First-principles data

Q: What does harmonic transition-state theory on r²SCAN+rVV10//rev-vdW-DF2 give for the surface reaction CCO_ads → C2_ads + O_ads on Mo(110) with 10.7 × 10¹⁴ cm⁻² of preadsorbed O (slab cell with a surface area of 1.12 nm²) (remark: the same calculation in rev-vdW-DF2 missed its lab check on clean surfaces' barriers; the layer rearranges into a higher form than its reference, and a lower one may exist; the layer has a lower arrangement that the search missed; the barrier may be too high, as the path starts above the reactants' lowest state)?
A: The common logarithm of the rate constant of the back reaction in s⁻¹ per site, at 300 °C and unit coverages is -7.3.

Task: estimate the harmonic transition-state theory on optB88-vdW//rev-vdW-DF2 result for the reaction MoHCp2* → MoH(Cp)* + (Cp)* on Si-terminated hexagonal MoSi2(10-11) (remark: the same calculation in rev-vdW-DF2 missed its lab check on barriers; a stray imaginary mode, so a lower structure may lie near; the surface itself rearranges; no saddle was found on the path).
Answer: common logarithm of the rate constant of the back reaction in s⁻¹ per site, at 300 °C and unit coverages 4.5